Computed values

[r2SCAN+rVV10] (001) surface of monoclinic WO3, bare at first, then loaded with 2.8 HF per nm², removal of one surface atom as H2O(g), 1.08 nm² slab cell (remark: not checked against measurements; an upper bound): removal energy (at the easiest site found, with any ligands taken from the surface) = 1.31 eV
[r²SCAN] low-density a-InGaZnO4 model with ρ = 4.75 g·cm⁻³, Ga atom (neighbours O at 1.81, 1.86, 1.87 and 1.88 Å; nearest metal Zn at 3.00 Å; 4.55 Å from the defect) at an O vacancy (charge +1; the missing O was bonded to 2 In and 1 Zn; nearest metals In at 2.1 Å, Zn at 2.4 Å, Zn at 2.8 Å, Zn at 3.7 Å and Ga at 4.0 Å) (remark: a learned potential made the glass; this form is never the stable one in HSE06): net s spin on the atom (in its PAW sphere) = 0.004 electrons, net p spin on the atom (in its PAW sphere) = 0.006 electrons, net d spin on the atom (in its PAW sphere) = 0.002 electrons
[r2SCAN ΔSCF] amorphous Ga2O3, Ga atom (with a share of the trapped electrons; neighbours O at 1.91, 1.95 and 1.97 Å; nearest metal Ga at 2.50 Å; 1.67 Å from the defect) at an O vacancy holding one H (charge -1; as H on metal; the missing O was bonded to 3 Ga; nearest metals Ga at 1.7 Å, Ga at 1.9 Å, Ga at 2.1 Å, Ga at 3.1 Å and Ga at 3.3 Å) (remark: not checked against measurements; a learned potential made the glass; metals trap two of the electrons; includes a lasting rearrangement of the glass; without the cell's charged background, about 0.2 eV higher per unit of positive charge): core-level Ga 2p binding-energy shift (relative to its element's mean in the defect-free film) = -0.12 eV
[rev-vdW-DF2] bare rhodium (111) substrate, band of the up-and-down vibration of H bonded to three Rh (one mode per cell) at the reacting site before the step Et* + H* → C2H6 (earlier: C2H6 dissociates at a bond to H), 1.0 nm² per periodic cell (remark: not checked against measurements): infrared intensity (per cell, field normal to the surface) = 0.1 km/mol
[HSE06-D3(BJ)//r2SCAN+rVV10] Si(110), with one H on each top Si atom, etch step (*Si)(*SiH)2SiBr + HCl(g) → (*Si)(*SiH)SiBrCl + *SiH2 (HCl breaking the Si-Si chain bond), 1.25 nm² cell (remark: not checked against measurements): adsorption energy before reaction (negative if bound) = -0.24 eV, reaction energy (from the separated reactants to the product) = 1.02 eV
[RPBE//r2SCAN+rVV10] GaF3(01-12) slab at its fivefold-coordinated site, reaction Ga(acnac)* + F* + Hacnac(g) → Ga(acnac)2* + HF(g) (acnac = 4-iminopent-2-en-2-olate) at a top Ga atom (originally bonded to 5 F), 2.01 nm² slab cell (remark: not checked against measurements; a state may be metastable): reaction energy of the ligand's uptake = 2.23 eV
[DD-PBE0 on r2SCAN geometries] additional cobalt atom in the amorphous Ta2O5 matrix, cell average, taking the minimum-energy configuration from each cell (remark: not checked against measurements; a learned potential made the glass): transition level above valence band (+3/+2) = 1.52 eV, transition level above valence band (+2/+1) = 4.28 eV
[optB88-vdW//rev-vdW-DF2] step in which adsorbed RuHF4 and adsorbed H react to give adsorbed RuF4 and adsorbed H2 on Al/Ru-terminated RuAl(110) (remark: this method puts whole depositions too far uphill): reaction energy (each species adsorbed separately) = -0.35 eV
[r²SCAN] TiB2 in P6/mmm, vacancy-mediated Bi diffusion, substitutional on the Ti site, paired with a Ti vacancy, chemical potentials limited by the elemental phases or spontaneous vacancy formation, competing compounds neglected (remark: this method missed its lab check; may not be converged with the cell's size; an upper bound; diffusion in real samples may be far faster): activation energy of diffusion with equilibrium vacancies (Ti-rich) = 9.93 eV, activation energy of diffusion with equilibrium vacancies (B-rich) = 6.56 eV
[HSE06] ordered Ga0.5Al0.5Sb in P-4m2, O interstitial defect, alloy with ordered site occupancies (remark: a lower state may be missing; this method missed its lab check): highest stable charge = 0.00 e, lowest stable charge = -2 e
[RPBE//rev-vdW-DF2] cleavage of surface-bound AlI into adsorbed Al and I atoms on the Al-terminated (10-11) facet of Ni2Al3: activation barrier from the adsorbed reactant = 0.47 eV, energy of the transition state relative to the gas-phase reactant = -1.71 eV
[r2SCAN on HSE06 geometries] HfZrO4 in Pc, N on O's site next to Sr on Hf's site, polar orthorhombic phase, Hf and Zr in alternate (001) planes, charge 0, spin 1/2, on the O site with 2 Hf and 1 Zr at a mean 2.11 Å, about C1 symmetry, nucleus: Sr with 7 O at 2.34 to 2.93 Å and 1 N at 2.70 Å, part of the defect, 2.7 Å from the atom with the most spin: quadrupole coupling eQVzz/h of ⁸⁷Sr = 82.0 MHz, net spin on the atom (in its Voronoi cell) = 0.001 electrons
[r2SCAN + one-dimensional multiphonon theory with HSE06 coupling] argutite (GeO2), substitutional Cd on the Ge site, spin state with total moment 2 μB for defect charge 0 and 1 μB for defect charge -1 (remark: from an extrapolated curve; other routes probably dominate; such values missed their lab check badly, and real capture can be far faster): direct multiphonon capture cross-section at 300 K (electron capture at charge 0) = 3e-23 cm², direct multiphonon capture cross-section at 300 K (hole capture at charge -1) = 3e-22 cm²
[r2SCAN+rVV10] sphalerite-structure AlN:(In,Gd) with 8.33 at.% In and 8.33 at.% Gd relative to all cations, cell and ions relaxed to zero stress, single Al40In4Gd4N48 SQS cell (remark: not checked against measurements): lattice constant a = 4.492 Å
[r²SCAN] TaTiN2 in I41/amd, substitutional Be on the Ta site, alloy with ordered site occupancies (remark: not checked against measurements): solution energy (against bulk Be and bulk Ta) = 0.22 eV
[HSE06 ΔSCF on r2SCAN geometries] amorphous In-Ga-Zn oxide (In:Ga:Zn = 1:3:6), Zn atom (neighbours O at 1.96, 1.97, 2.00 and 2.04 Å; nearest metal Zn at 2.68 Å), defect-free, quenched sample 6 (remark: not checked against measurements; a learned potential made the glass): core-level Zn 2p binding-energy shift (relative to its element's mean in the defect-free film) = 0.00 eV
[harmonic transition-state theory on r2SCAN+rVV10//rev-vdW-DF2] N2H4* → 2 NH2* on N(CH3)2-precovered Mo(321) (3.6 N(CH3)2/nm²), slab cell with a surface area of 1.11 nm² (remark: the same calculation in rev-vdW-DF2 missed its lab check on clean surfaces' barriers): log10 of the forward rate constant in s⁻¹ (200 °C) = 8.9, log10 of the forward rate constant in s⁻¹ (300 °C) = 9.7, log10 of the forward rate constant in s⁻¹ (400 °C) = 10.3, log10 of the backward rate constant in s⁻¹ (300 °C, per site at unit coverages) = -21.6
[rev-vdW-DF2] reaction of adsorbed Ir(CH2CHCH2)(CO)3 with adsorbed O to give adsorbed Ir(CH2CHCH)(CO)3 and adsorbed OH on Ir(211) pre-covered with 7.7 O atoms per nm², slab cell with a surface area of 1.82 nm² (remark: this method missed its lab check on clean surfaces' barriers; an adsorbed state may be short-lived; it may split as it lands; only an estimate, as no saddle converged): activation barrier from the separately adsorbed reactants = 1.06 eV
[optB88-vdW//rev-vdW-DF2] AlH(CH3)2* dissociation into Al(CH3)2* and H* on Al-terminated Al3Ta(110) with 17.9 preadsorbed Ta atoms per nm², slab cell with a surface area of 1.4 nm² (remark: this method puts whole depositions too far uphill; it may split as it lands): reaction energy (each species adsorbed separately) = -0.50 eV
[HSE06] wurtzite GaN in P63mc, Al on Ga's site next to Be on Ga's site, charge 0, spin 1/2, about Cs symmetry, nucleus: N with 1 Al at 1.90 Å and 3 Ga at 1.96 Å, 2.91 Å from the atom with the most spin: principal ¹⁴N hyperfine value (smallest in size) = 1.79 MHz, principal ¹⁴N hyperfine value (middle in size) = 1.82 MHz, principal ¹⁴N hyperfine value (largest in size) = 8.92 MHz, core-polarization part of the isotropic ¹⁴N hyperfine coupling = -2.22 MHz
[harmonic transition-state theory on rev-vdW-DF2] the reaction chain-C6* → CCCCC* + C* on Al/Co-terminated CoAl(110), chain-C6: a chain of bare carbon atoms (remark: this method missed its lab check on barriers): log10 of the backward rate constant in s⁻¹ (300 °C, per site at unit coverages) = 0.7
[HISS] monoclinic ZrO2 in P21/c, substitutional As on the Zr site, spin state with total moment 1 μB for defect charge -2 and 0 μB for defect charge -3 (remark: one charge is never the lowest (negative U); the same atoms are lower as another defect; a lower electronic state was found; the host also self-traps holes; such values missed their lab check): vertical emission energy if radiative (hole capture at charge -3) = 4.36 eV
[HSE06] HfO2/SiO2 on strained Si0.75Ge0.25(001) with the in-plane lattice constant of Si, Si atom (bonded to 2 O at 1.61 to 1.89 Å, 1 S at 2.06 Å and 1 Si at 2.35 Å; bonded to the added S; at the Si0.75Ge0.25/SiO2 interface at the channel's upper face) at a Si dangling bond (backed by one Ge, one O and one Si) with added S (charge +1; at the Si0.75Ge0.25/SiO2 interface at the channel's upper face) in a stack (remark: one small model of the interface; the alloy is an ordered stand-in; the defect has rebonded away from its first site): intrinsic-atomic-orbital (IAO) charge of Si (ground state) = 1.06 e
[r2SCAN + harmonic transition-state theory] three-coordinated Ge defect (2 × Ge, 1 × O neighbors) near the interface of Ge(001) with Al2O3, 0.3 Å into the Ge from interface 2, the lower (001) face of Ge against Al2O3, total charge 0, reaction: Ge-H → bare Ge + H on a nearby anion (remark: one path at one site in one model; only H's modes are counted; no tunnelling; not checked against measurements): kinetic isotope effect on the forward rate, hydrogen over deuterium (at 125 °C) = 2.2, kinetic isotope effect on the forward rate, hydrogen over deuterium (at 400 °C) = 1.7